| crystal | space group | case | theory | volume [Å³ per atom] |
|---|---|---|---|---|
| MoSeTe | P6$_3$mc, hexagonal | - | rev-vdW-DF2 | 23 |
| BiSbS$_3$ | Immm, orthorhombic | under 6 GPa | r2SCAN+D3(BJ) | 22 |